compound & space group & method & mean atomic volume [Å3/atom] \\
\hline
AgTe2O6 & P-31m & DFT (r2SCAN) & 14.3 \\
La5ScAg6 & Immm & DFT (r2SCAN) & 26.2 \\